Calculated properties

Within r2SCAN, Ni5B2 (space group Cmmm) (spins ferromagnetic) is found to have an a of 3.039 Å, a b-axis lattice constant of 15.16 Å, a cell length c of 2.759 Å, a calculated density of 8.231 g/cm³ and a mean NN distance of 2.044 Å. 1T-S₂Ta (space group P3̄m1) was studied in r2SCAN+D3(BJ), where its a equals 3.362 Å, its cell length c equals 5.920 Å, its calculated density equals 7.024 g/cm³ and its mean NN distance equals 2.464 Å. In the lab, it shows a = 3.346, c = 5.86 Å (α, CdI2 type (C6), X-ray diffraction) and a density of 7.16 g/cm³ (1s, x-ray).